Relaxed structures from a DFT study of interstitial H in amorphous In2O3 (in cells of 150 atoms)

They can include metastable forms and reference structures, such as a clean host or a free molecule. Learned potentials proposed many of the starting structures, and made any amorphous part.

A periodic cell (HIn60O90, charge +1), relaxed in r2SCAN:
151
Lattice="12.4864 0 0 0 12.4864 0 0 0 12.4864" pbc="T T T"
O 1.84 10.849 0.117
In 8.245 3.073 0.237
O 7.205 1.124 0.291
O 6.203 3.91 0.33
In 11.062 4.876 0.35
O 8.929 5.178 0.431
In 2.552 0.369 0.528
O 4.64 12.409 0.569
O 3.274 4.624 0.683
In 11.765 1.641 0.872
In 2.715 6.606 0.907
O 11.1 6.941 0.88
O 6.708 7.177 0.925
O 9.756 12.324 1.03
In 5.158 2.111 1.134
In 8.868 7.199 1.138
O 1.312 8.091 1.199
O 12.454 3.794 1.469
O 3.9 9.801 1.69
In 10.702 10.508 1.659
In 6.008 5.382 1.855
In 5.601 8.674 1.913
O 9.139 9.083 1.919
O 3.038 1.873 2.053
O 6.864 11.117 2.113
In 7.932 0.645 2.27
O 8.424 2.767 2.257
O 4.396 6.822 2.255
In 1.849 9.916 2.313
O 12.187 0.687 2.587
In 2.917 3.897 2.58
O 2.479 11.902 2.628
In 12.416 7.34 2.679
O 12.259 9.553 2.694
In 4.703 11.711 2.682
O 5.018 3.805 2.837
O 5.829 1.116 2.912
O 1.722 5.815 2.887
O 7.723 5.751 3.051
O 10.87 5.815 3.263
In 1.564 1.036 3.618
In 12.335 4.322 3.624
In 8.322 10.051 3.592
O 10.272 11.118 3.699
In 8.973 4.128 3.77
O 6.614 8.643 3.75
O 2.504 8.685 3.949
O 1.605 3.22 4.03
In 3.302 6.8 4.121
O 8.627 0.664 4.189
In 10.7 0.744 4.202
O 10.724 3.044 4.296
In 5.938 2.63 4.374
O 4.589 11.049 4.662
In 7.121 6.731 4.837
O 12.431 7.743 4.781
In 11.574 9.798 4.786
O 9.706 8.611 4.891
O 5.106 6.387 5.064
O 12.476 1.247 5.185
O 7.745 3.216 5.229
O 0.754 10.946 5.225
In 10.615 6.671 5.272
O 2.71 1.106 5.483
O 7.722 10.72 5.495
O 8.847 5.63 5.582
In 5.858 9.61 5.568
O 4.668 3.536 5.721
O 12.075 5.013 5.719
O 2.544 5.653 5.805
In 2.315 9.613 5.767
In 2.577 3.263 5.922
O 5.952 1.14 6.021
In 8.072 1.046 6.19
In 4.307 12.4 6.264
In 11.489 2.934 6.415
O 7.227 8.118 6.445
O 10.16 1.137 6.534
O 4.163 8.769 6.453
In 0.982 0.129 6.579
In 0.824 6.591 6.59
In 8.968 9.479 6.669
In 4.418 5.621 6.923
O 10.895 10.391 6.966
O 2.665 11.296 7.021
H 6.535 11.478 7.126
O 0.966 2.893 7.192
In 8.308 4.388 7.228
O 11.239 7.359 7.248
O 1.404 8.494 7.311
O 6.441 5.441 7.474
O 5.791 10.933 7.45
In 5.291 2.622 7.597
O 7.53 2.518 7.757
O 3.513 3.859 7.872
O 10.415 3.908 8.031
O 8.174 12.211 8.111
In 10.398 12.235 8.176
O 12.395 0.603 8.336
O 4.048 0.835 8.261
In 7.213 7.226 8.343
In 12.14 9.18 8.275
In 4.168 8.726 8.484
O 3.716 6.756 8.639
O 0.772 5.877 8.701
O 8.533 9.131 8.679
In 1.648 3.971 8.811
O 8.832 5.986 8.753
In 11.039 6.066 8.866
In 2.708 11.506 9.027
O 0.815 10.688 9.215
In 7.074 10.678 9.257
O 6.079 8.62 9.425
In 7.625 1.549 9.596
O 5.706 2.71 9.686
O 10.648 10.871 9.838
O 9.746 1.125 9.887
O 11.355 7.983 9.954
O 3.902 10.148 9.951
In 10.49 3.123 10.076
O 0.248 3.158 10.215
In 2.307 6.676 10.2
In 0.567 1.107 10.273
In 4.503 1.083 10.329
O 6.273 12.411 10.333
O 2.908 4.576 10.457
O 2.498 0.323 10.613
O 8.347 3.363 10.602
O 6.314 5.812 10.565
In 9.625 9.129 10.555
O 10.652 5.168 10.734
In 8.423 5.525 10.808
O 1.54 8.581 10.893
In 4.97 4.216 11.028
In 0.272 10.604 11.179
O 8.206 10.764 11.191
O 8.465 7.623 11.429
In 6.113 7.72 11.402
In 9.841 12.145 11.412
O 11.92 0.054 11.694
O 3.88 7.416 11.735
O 4.037 2.394 11.852
O 1.018 5.89 11.912
In 12.379 7.742 11.924
In 3.422 9.531 11.945
In 1.677 3.812 12.054
O 11.215 9.647 12.238
O 10.431 2.777 12.283
O 5.656 9.58 12.273
O 1.169 1.828 12.382
In 6.544 11.519 12.397

A periodic cell (HIn60O90, charge +1), relaxed in HSE06:
151
Lattice="12.4864 0 0 0 12.4864 0 0 0 12.4864" pbc="T T T"
O 1.87 10.859 0.098
In 8.241 3.061 0.242
O 7.207 1.113 0.321
O 6.2 3.883 0.356
In 11.026 4.878 0.357
O 8.91 5.195 0.429
In 2.572 0.371 0.526
O 4.648 12.385 0.601
O 3.243 4.605 0.669
In 11.791 1.662 0.844
O 11.098 6.943 0.847
In 2.716 6.589 0.91
O 6.728 7.167 0.94
In 8.885 7.249 1.039
O 9.767 12.297 1.01
In 5.173 2.082 1.138
O 1.322 8.073 1.222
O 12.441 3.814 1.445
O 3.908 9.785 1.705
In 10.706 10.502 1.652
In 6.013 5.361 1.86
In 5.581 8.63 1.925
O 9.158 9.075 1.913
O 3.034 1.856 2.054
O 6.894 11.137 2.119
O 8.475 2.747 2.243
In 7.935 0.642 2.289
O 4.4 6.793 2.256
In 1.87 9.898 2.337
O 12.187 0.746 2.576
In 2.913 3.878 2.561
O 2.473 11.889 2.63
In 12.417 7.342 2.677
O 12.273 9.56 2.68
In 4.712 11.702 2.687
O 4.995 3.797 2.841
O 5.83 1.119 2.921
O 1.751 5.803 2.883
O 7.645 5.664 3.13
O 10.92 5.839 3.25
In 1.568 1.038 3.608
In 12.327 4.314 3.618
In 8.324 10.026 3.573
O 6.605 8.634 3.746
O 10.28 11.114 3.685
In 8.935 4.085 3.791
O 1.6 3.224 4.018
O 2.526 8.687 3.982
In 3.286 6.785 4.122
O 8.658 0.682 4.198
In 10.713 0.75 4.181
O 10.715 3.063 4.308
In 5.897 2.624 4.381
O 4.62 11.078 4.667
O 12.425 7.745 4.77
In 11.58 9.793 4.767
In 7.084 6.704 4.865
O 9.73 8.614 4.891
O 5.066 6.424 5.105
O 12.47 1.233 5.173
O 7.706 3.2 5.228
In 10.614 6.665 5.258
O 0.748 10.918 5.255
O 2.7 1.109 5.479
O 7.73 10.698 5.458
O 8.849 5.62 5.587
In 5.869 9.625 5.561
O 4.647 3.529 5.731
O 12.069 5.014 5.707
O 2.529 5.656 5.817
In 2.311 9.604 5.799
In 2.558 3.267 5.916
O 5.956 1.142 6.027
In 8.082 1.113 6.183
In 4.304 12.406 6.269
In 11.477 2.953 6.416
O 7.243 8.129 6.423
O 4.179 8.845 6.495
In 0.979 0.126 6.559
O 10.163 1.175 6.561
In 0.805 6.58 6.588
In 8.973 9.5 6.64
In 4.4 5.62 6.943
O 10.884 10.393 6.98
O 2.656 11.316 7.033
H 6.555 11.515 7.133
O 0.948 2.914 7.184
In 8.297 4.421 7.249
O 11.23 7.33 7.247
O 1.368 8.48 7.292
O 6.444 5.503 7.458
O 5.836 10.944 7.456
In 5.272 2.613 7.591
O 7.519 2.561 7.76
O 3.495 3.866 7.864
O 10.407 3.925 8.043
O 8.181 12.254 8.102
O 4.076 0.85 8.235
In 10.4 12.251 8.175
O 12.425 0.56 8.334
In 7.249 7.271 8.319
In 12.124 9.164 8.257
In 4.225 8.719 8.507
O 3.703 6.775 8.643
O 0.766 5.876 8.706
O 8.536 9.163 8.651
In 1.639 3.981 8.803
O 8.816 5.997 8.772
In 11.033 6.064 8.875
In 2.663 11.451 9.035
O 0.789 10.633 9.243
In 7.106 10.716 9.25
O 6.112 8.61 9.444
In 7.624 1.565 9.578
O 5.697 2.713 9.673
O 10.618 10.9 9.842
O 9.739 1.14 9.895
O 11.345 7.992 9.944
O 3.889 10.131 9.954
In 10.481 3.129 10.082
O 0.244 3.145 10.199
In 2.314 6.671 10.206
In 0.578 1.108 10.258
In 4.507 1.07 10.292
O 6.286 12.426 10.338
O 2.905 4.557 10.454
In 9.627 9.148 10.526
O 2.503 0.323 10.562
O 8.339 3.358 10.62
O 6.294 5.785 10.634
O 10.635 5.164 10.736
In 8.397 5.512 10.807
O 1.552 8.561 10.918
In 4.962 4.179 11.05
In 0.279 10.61 11.203
O 8.202 10.77 11.183
O 8.466 7.634 11.394
In 6.104 7.709 11.415
In 9.846 12.155 11.409
O 11.935 0.066 11.675
O 3.883 7.417 11.757
O 4.08 2.342 11.851
O 1.032 5.902 11.895
In 12.388 7.741 11.916
In 1.644 3.83 12.037
In 3.431 9.522 11.954
O 11.23 9.645 12.232
O 10.432 2.782 12.281
O 5.661 9.567 12.291
O 1.195 1.834 12.367
In 6.554 11.51 12.409

A periodic cell (HIn60O90, charge -1), relaxed in r2SCAN:
151
Lattice="12.4864 0 0 0 12.4864 0 0 0 12.4864" pbc="T T T"
O 1.835 10.871 0.062
O 7.21 1.128 0.249
In 8.311 3.054 0.241
O 6.236 3.975 0.313
In 11.242 4.891 0.285
In 2.545 0.382 0.51
O 9.041 5.141 0.466
O 4.606 12.47 0.571
O 3.311 4.631 0.703
In 11.778 1.673 0.884
In 2.707 6.592 0.88
O 6.721 7.234 0.935
O 11.147 6.951 0.951
O 9.689 12.27 1.027
In 5.119 2.175 1.079
O 1.342 8.124 1.144
In 8.899 7.137 1.255
O 12.386 3.698 1.605
O 3.89 9.829 1.708
In 10.653 10.476 1.684
In 5.982 5.459 1.884
In 5.699 8.816 1.917
O 3.004 1.929 2.017
O 9.112 9.055 2.02
O 6.757 11.053 2.104
In 7.898 0.599 2.213
O 8.511 2.713 2.228
O 4.394 6.922 2.215
In 1.827 9.957 2.292
O 12.149 0.668 2.594
In 2.922 3.941 2.626
O 2.45 11.946 2.59
In 12.466 7.361 2.66
O 12.255 9.575 2.696
In 4.674 11.756 2.711
O 5.82 1.139 2.816
O 5.036 3.813 2.783
O 1.728 5.859 2.854
O 7.782 5.871 2.994
O 10.75 5.725 3.291
In 1.532 1.058 3.617
In 9.035 4.192 3.633
In 12.31 4.29 3.658
In 8.373 10.035 3.733
O 10.281 11.097 3.748
O 6.625 8.707 3.828
O 2.376 8.731 3.926
O 8.557 0.614 4.127
O 1.625 3.232 4.07
In 3.346 6.937 4.085
In 10.64 0.744 4.227
In 5.986 2.611 4.328
O 10.688 3.014 4.343
O 12.365 7.737 4.731
O 4.487 11.069 4.703
O 5.155 6.271 4.894
In 7.138 6.785 4.851
In 11.572 9.792 4.853
O 9.646 8.598 4.991
O 7.705 3.469 5.052
O 12.456 1.253 5.199
O 0.757 10.97 5.25
In 10.627 6.636 5.263
O 2.69 1.041 5.461
O 4.63 3.478 5.624
In 5.861 9.723 5.629
O 7.766 10.746 5.641
O 12.116 4.996 5.704
O 2.554 5.789 5.71
O 8.818 5.789 5.703
In 2.391 9.712 5.749
O 5.994 1.054 5.791
In 2.61 3.169 5.959
In 7.964 0.578 6.172
O 4.146 8.626 6.252
O 10.075 0.922 6.432
In 11.514 2.87 6.402
In 4.359 12.442 6.38
In 0.993 0.15 6.602
In 0.859 6.613 6.594
O 7.061 8.076 6.582
In 4.379 5.773 6.808
In 8.934 9.249 6.874
In 8.33 4.232 7.043
O 10.874 10.309 7.01
O 2.646 11.367 7.15
O 0.993 2.855 7.228
O 11.366 7.294 7.211
O 1.403 8.579 7.247
O 6.317 5.205 7.421
O 7.468 2.452 7.605
In 5.38 2.934 7.556
O 5.437 10.758 7.57
O 3.478 4.052 7.796
O 10.38 3.717 7.921
O 4.173 1.202 8.077
In 10.347 12.209 8.181
O 8.102 12.436 8.232
O 12.33 0.579 8.316
In 4.559 8.9 8.305
In 12.157 9.14 8.27
In 7.159 6.924 8.411
H 8.357 10.15 8.362
O 4.031 6.936 8.584
O 0.985 6.027 8.691
O 9.112 8.035 8.658
In 1.637 4.076 8.784
O 8.661 5.497 8.781
In 10.622 6.372 8.87
In 6.898 10.911 9.122
In 2.602 11.208 9.157
O 0.666 10.665 9.319
O 6.368 8.644 9.435
In 7.62 1.658 9.531
O 5.742 2.859 9.693
O 9.787 1.164 9.884
O 10.521 10.865 9.86
In 10.516 3.184 9.999
In 2.518 6.827 10.014
O 11.435 8.05 10.013
O 3.95 10 10.006
In 4.418 1.238 10.141
In 0.524 1.1 10.23
O 0.312 3.171 10.18
O 6.137 0.032 10.316
O 2.494 0.337 10.437
O 2.964 4.732 10.439
O 6.362 5.899 10.517
In 9.515 9.113 10.483
O 8.368 3.337 10.649
O 10.653 5.233 10.655
In 8.428 5.486 10.908
O 1.606 8.517 10.911
In 5.007 4.318 11.03
O 8.101 10.803 11.128
In 0.144 10.609 11.275
In 6.201 7.803 11.403
In 9.747 12.175 11.401
O 8.529 7.592 11.524
O 11.864 0.074 11.69
O 3.933 7.365 11.732
O 3.968 2.467 11.773
In 12.411 7.681 11.896
In 1.82 3.763 11.98
In 3.412 9.463 11.996
O 0.828 5.698 12.108
O 10.525 2.825 12.215
O 1.171 1.814 12.332
O 5.632 9.61 12.284
O 11.158 9.6 12.286
In 6.451 11.575 12.323

A periodic cell (HIn60O90, charge -1), relaxed in HSE06:
151
Lattice="12.4864 0 0 0 12.4864 0 0 0 12.4864" pbc="T T T"
O 7.688 0.916 0.01
In 8.325 3.044 0.214
In 11.263 4.901 0.291
O 6.218 3.926 0.351
O 4.617 0.097 0.548
In 2.536 0.365 0.503
O 9.053 5.149 0.466
O 3.295 4.616 0.728
In 11.809 1.7 0.882
In 2.756 6.595 0.858
O 6.729 7.251 0.94
O 11.211 6.934 1.014
In 4.928 2.312 1.14
O 1.419 8.147 1.12
O 9.796 12.163 1.115
In 8.903 7.119 1.265
O 12.354 3.704 1.655
O 3.905 9.874 1.683
In 10.699 10.394 1.723
In 5.97 5.474 1.898
In 5.714 8.854 1.891
O 2.947 1.982 2.034
O 6.712 11.099 1.998
In 7.955 0.552 2.147
O 9.144 9.006 2.072
O 8.508 2.671 2.181
O 4.417 6.954 2.213
In 1.876 9.975 2.291
O 12.166 0.727 2.61
In 0.082 7.38 2.646
O 2.463 11.977 2.558
O 5.88 1.212 2.69
In 2.838 4.002 2.668
O 12.329 9.568 2.72
In 4.715 11.802 2.679
O 4.963 3.864 2.818
O 1.78 5.921 2.832
O 7.739 5.86 3.01
O 10.619 5.599 3.336
In 1.527 1.072 3.621
In 9.002 4.138 3.59
In 12.204 4.205 3.697
O 6.644 8.744 3.813
In 8.463 9.96 3.805
O 10.342 11.028 3.802
O 2.382 8.761 3.939
O 8.585 0.546 4.078
O 1.586 3.247 4.11
In 3.367 6.981 4.071
In 10.654 0.687 4.236
In 5.986 2.59 4.31
O 10.632 2.939 4.399
O 12.322 7.671 4.695
O 4.527 11.113 4.668
O 5.147 6.312 4.915
In 7.125 6.793 4.856
In 11.604 9.732 4.902
O 7.674 3.506 5.02
O 9.672 8.572 5.05
O 12.452 1.216 5.222
In 10.595 6.576 5.26
O 0.75 10.934 5.306
O 2.671 1.006 5.454
O 4.617 3.401 5.615
In 5.875 9.761 5.608
O 6.041 0.963 5.667
O 12.086 4.964 5.705
O 2.555 5.862 5.681
O 7.802 10.72 5.655
O 8.765 5.846 5.792
In 2.395 9.715 5.777
In 2.611 3.103 5.976
In 7.981 0.516 6.14
O 4.164 8.698 6.259
O 10.072 0.84 6.446
In 11.491 2.81 6.426
In 4.38 12.462 6.378
In 0.986 0.119 6.616
In 0.836 6.583 6.569
O 7.05 8.095 6.586
In 4.344 5.813 6.801
In 8.935 9.235 6.915
In 8.319 4.228 7.034
O 10.871 10.27 7.09
O 0.979 2.842 7.235
O 11.354 7.243 7.216
O 1.361 8.558 7.196
O 2.664 11.379 7.185
O 6.271 5.2 7.432
O 7.429 2.465 7.575
In 5.378 3.022 7.567
O 5.481 10.784 7.56
O 3.446 4.086 7.753
O 10.332 3.651 7.912
O 4.218 1.271 8.022
In 10.334 12.197 8.248
O 8.096 12.459 8.231
O 12.343 0.52 8.345
In 4.602 8.945 8.298
In 12.168 9.078 8.283
In 7.139 6.92 8.395
H 8.411 10.183 8.401
O 4.071 6.981 8.552
O 1.045 6.034 8.651
O 9.091 8.046 8.693
In 1.624 4.085 8.765
O 8.633 5.503 8.78
In 10.563 6.415 8.89
In 6.919 10.934 9.12
In 2.523 11.174 9.189
O 6.377 8.63 9.434
O 0.627 10.578 9.378
In 7.617 1.685 9.501
O 5.746 2.868 9.692
O 9.753 1.195 9.889
In 10.494 3.2 10.001
In 2.577 6.81 9.97
O 11.416 8.059 10.029
O 3.91 9.989 9.98
O 10.482 10.944 10.013
In 4.402 1.258 10.094
In 0.515 1.139 10.233
O 0.32 3.19 10.166
O 6.091 0.04 10.296
O 2.48 0.378 10.353
O 2.993 4.742 10.418
In 9.496 9.148 10.503
O 8.354 3.369 10.648
O 10.642 5.242 10.638
O 6.371 5.896 10.56
In 8.436 5.507 10.915
O 1.652 8.415 10.889
In 5.037 4.315 11.026
O 8.046 10.772 11.103
In 12.469 10.729 11.285
In 6.209 7.814 11.407
O 8.55 7.6 11.543
In 9.565 12.302 11.509
O 11.798 0.188 11.688
O 3.952 2.505 11.727
O 3.973 7.35 11.734
In 1.854 3.773 11.945
In 12.447 7.691 11.898
In 3.366 9.429 11.961
O 0.81 5.663 12.126
O 10.55 2.86 12.216
O 1.202 1.832 12.33
O 11.22 9.528 12.338
O 5.591 9.612 12.256
In 6.405 11.578 12.277
O 1.808 10.896 12.466

A periodic cell (HIn60O90, charge -1), relaxed in r2SCAN:
151
Lattice="12.4864 0 0 0 12.4864 0 0 0 12.4864" pbc="T T T"
O 1.771 10.817 0.07
O 7.073 1.226 0.33
In 8.274 3.148 0.288
O 6.206 3.991 0.327
In 11.221 4.876 0.376
In 2.502 0.363 0.461
O 9.018 5.196 0.456
O 4.575 12.464 0.594
O 3.316 4.645 0.669
In 2.675 6.603 0.804
In 11.713 1.661 0.939
O 11.106 6.959 0.925
O 6.733 7.246 0.99
O 9.588 12.325 1.037
In 5.108 2.135 1.1
In 8.902 7.182 1.234
O 1.302 8.093 1.162
In 10.604 10.544 1.649
O 12.309 3.638 1.684
O 3.864 9.823 1.702
In 5.961 5.453 1.887
In 5.659 8.82 1.925
O 2.985 1.936 2.004
O 9.083 9.098 1.986
O 6.759 11.07 2.142
O 4.367 6.898 2.184
In 7.887 0.623 2.282
O 8.44 2.748 2.294
In 1.795 9.943 2.256
O 12.151 0.605 2.601
In 2.907 3.951 2.598
In 12.426 7.346 2.632
O 2.449 11.931 2.575
O 12.207 9.568 2.657
In 4.652 11.732 2.73
O 5.022 3.8 2.807
O 5.797 1.119 2.914
O 1.699 5.816 2.854
O 7.751 5.768 3.028
O 10.817 5.739 3.269
In 1.566 1.077 3.554
In 12.35 4.299 3.677
In 8.358 10.036 3.717
In 8.998 4.141 3.767
O 6.622 8.674 3.823
O 10.277 11.091 3.757
O 2.393 8.703 3.891
In 3.338 6.895 4.037
O 1.661 3.235 4.104
O 8.62 0.605 4.224
In 10.715 0.72 4.229
In 5.929 2.614 4.371
O 10.711 3.027 4.386
O 12.378 7.718 4.736
O 4.615 11.068 4.741
In 7.159 6.774 4.81
In 11.603 9.78 4.789
O 5.17 6.263 4.881
O 9.656 8.509 4.865
O 0.052 1.246 5.158
In 10.604 6.607 5.217
O 0.819 10.931 5.163
O 7.757 3.222 5.252
O 2.827 1.007 5.405
O 8.824 5.609 5.591
O 4.647 3.531 5.687
O 12.104 5.031 5.739
O 2.559 5.777 5.677
In 5.915 9.634 5.676
In 2.417 9.664 5.707
O 7.853 10.508 5.704
O 6.047 1.199 6.041
In 2.632 3.074 5.99
In 8.152 1.215 6.204
O 4.164 8.623 6.28
In 1.164 0.109 6.449
In 11.52 2.94 6.423
O 10.279 1.125 6.546
In 0.861 6.633 6.477
In 4.498 12.364 6.464
O 7.129 7.902 6.623
In 4.383 5.665 6.739
In 9.057 9.043 6.802
O 10.931 10.302 6.938
H 8.148 11.425 6.992
O 2.775 11.238 7.128
O 0.957 2.798 7.248
O 11.017 7.424 7.204
O 1.346 8.534 7.185
In 8.351 4.389 7.269
O 6.293 5.048 7.52
In 5.434 2.84 7.607
O 5.605 10.717 7.589
O 3.444 4.016 7.798
O 8.331 12.028 7.781
O 7.681 2.475 7.913
O 10.459 4.032 7.99
O 4.083 1.182 8.098
In 10.622 12.157 8.107
In 12.096 9.059 8.245
In 4.385 9.057 8.325
O 0.381 0.087 8.364
O 4.129 6.937 8.495
In 6.775 6.896 8.498
O 0.806 5.994 8.593
O 8.708 6.02 8.738
In 1.624 4.068 8.768
In 10.982 6.105 8.806
O 8.597 9.282 8.755
In 2.253 11.367 9.097
In 7.05 10.72 9.183
O 6.137 8.649 9.502
O 0.71 10.161 9.546
O 10.702 1.26 9.621
O 5.698 2.792 9.745
In 7.544 1.659 9.9
O 3.689 10.134 9.941
O 10.596 11.027 9.941
In 2.655 6.788 9.957
O 11.27 7.962 9.95
In 10.515 3.249 10.063
In 4.344 1.136 10.165
O 0.378 3.245 10.219
In 0.344 1.16 10.274
O 6.069 12.395 10.277
O 2.967 4.751 10.412
O 2.366 0.364 10.537
O 6.367 5.894 10.514
O 8.406 3.493 10.642
In 9.58 9.239 10.621
O 10.694 5.256 10.708
In 8.511 5.637 10.858
O 1.674 8.214 11.004
In 4.993 4.294 11.062
O 8.104 10.832 11.159
In 9.621 -0.001 11.277
In 12.484 10.712 11.339
O 8.49 7.675 11.522
In 6.198 7.811 11.466
O 4.025 7.366 11.733
O 3.933 2.447 11.774
In 12.364 7.622 11.837
O 11.767 0.097 11.862
In 3.388 9.476 11.926
In 1.813 3.737 11.962
O 0.762 5.616 12.2
O 10.449 2.819 12.261
O 11.114 9.521 12.29
O 5.604 9.643 12.29
In 6.446 11.595 12.335
O 1.103 1.83 12.388

A periodic cell (HIn60O90, charge -1), relaxed in HSE06:
151
Lattice="12.4864 0 0 0 12.4864 0 0 0 12.4864" pbc="T T T"
O 1.773 10.825 0.065
In 8.281 3.153 0.286
O 6.21 3.989 0.334
O 7.064 1.223 0.356
In 11.226 4.894 0.362
O 9.022 5.216 0.446
In 2.51 0.357 0.477
O 4.57 12.454 0.614
O 3.29 4.633 0.673
In 2.675 6.589 0.836
In 11.756 1.702 0.908
O 11.111 6.974 0.888
O 6.744 7.244 0.995
O 9.566 12.275 1.015
In 5.118 2.121 1.101
In 8.915 7.214 1.156
O 1.311 8.081 1.185
O 12.293 3.667 1.685
O 3.867 9.816 1.712
In 10.59 10.531 1.651
In 5.965 5.441 1.887
In 5.646 8.796 1.93
O 2.986 1.921 2.021
O 9.1 9.074 2.002
O 6.76 11.072 2.136
O 4.384 6.883 2.197
In 7.894 0.615 2.276
O 8.491 2.731 2.269
In 1.807 9.929 2.281
O 12.139 0.665 2.588
In 2.905 3.933 2.594
In 12.409 7.353 2.631
O 12.211 9.576 2.65
O 2.442 11.921 2.585
In 4.663 11.729 2.733
O 5.012 3.795 2.804
O 5.801 1.121 2.916
O 1.742 5.811 2.857
O 7.704 5.707 3.071
O 10.887 5.795 3.261
In 1.561 1.078 3.549
In 12.342 4.299 3.682
In 8.364 9.998 3.722
In 8.957 4.101 3.78
O 6.619 8.658 3.822
O 10.273 11.084 3.753
O 2.431 8.714 3.916
In 3.331 6.887 4.042
O 1.657 3.237 4.107
O 8.64 0.63 4.211
In 10.718 0.729 4.215
In 5.894 2.599 4.375
O 10.702 3.054 4.401
O 12.378 7.736 4.737
O 4.671 11.101 4.74
In 7.133 6.749 4.824
In 11.593 9.775 4.787
O 5.144 6.279 4.923
O 9.67 8.512 4.886
O 0.048 1.221 5.148
O 7.719 3.211 5.24
In 10.604 6.606 5.213
O 0.81 10.893 5.184
O 2.807 0.993 5.411
O 8.828 5.595 5.584
O 4.624 3.507 5.693
O 12.095 5.04 5.732
O 2.549 5.827 5.702
In 2.392 9.629 5.748
In 5.917 9.638 5.672
O 7.852 10.49 5.688
O 6.049 1.194 6.043
In 2.618 3.041 5.998
In 8.152 1.228 6.191
O 4.172 8.669 6.309
In 1.157 0.075 6.429
In 11.504 2.947 6.432
O 10.274 1.136 6.539
In 0.836 6.635 6.487
In 4.502 12.356 6.472
O 7.137 7.891 6.622
In 4.357 5.653 6.757
In 9.048 9.054 6.803
O 10.925 10.304 6.96
H 8.151 11.431 6.982
O 2.777 11.232 7.135
O 0.936 2.83 7.239
O 11.013 7.414 7.208
O 1.314 8.529 7.205
In 8.346 4.401 7.275
O 6.282 5.051 7.516
In 5.444 2.829 7.597
O 5.627 10.718 7.6
O 3.426 4.006 7.789
O 8.332 12.038 7.756
O 7.685 2.489 7.901
O 10.443 4.044 7.987
O 4.112 1.186 8.088
In 10.622 12.175 8.108
O 0.398 0.063 8.338
In 4.419 9.065 8.337
In 12.078 9.06 8.257
O 4.123 6.948 8.498
In 6.766 6.887 8.495
O 0.78 5.988 8.586
O 8.689 6.021 8.74
O 8.601 9.313 8.747
In 1.619 4.094 8.754
In 10.979 6.104 8.803
In 2.225 11.328 9.096
In 7.061 10.738 9.188
O 6.153 8.63 9.506
O 10.79 1.309 9.556
O 0.663 10.169 9.581
O 5.719 2.772 9.731
In 7.575 1.654 9.895
O 3.652 10.092 9.937
In 2.705 6.786 9.996
O 11.254 7.968 9.952
O 10.563 11.071 9.952
In 10.503 3.248 10.064
In 4.352 1.124 10.15
In 0.368 1.172 10.231
O 0.434 3.246 10.221
O 6.041 12.368 10.295
O 3.003 4.753 10.408
O 2.37 0.357 10.495
O 6.362 5.894 10.527
In 9.576 9.261 10.609
O 8.404 3.509 10.656
O 10.687 5.247 10.687
In 8.508 5.638 10.848
O 1.681 8.196 11.002
In 5.025 4.26 11.053
O 8.079 10.809 11.156
In 9.584 0.022 11.269
In 12.463 10.761 11.363
O 8.49 7.682 11.499
In 6.192 7.811 11.471
O 11.764 0.153 11.83
O 3.979 2.432 11.766
O 4.019 7.375 11.767
In 12.376 7.633 11.822
In 1.822 3.751 11.937
In 3.378 9.473 11.933
O 0.758 5.616 12.188
O 10.466 2.845 12.255
O 11.116 9.54 12.283
O 5.591 9.631 12.3
In 6.44 11.585 12.337
O 1.149 1.839 12.389
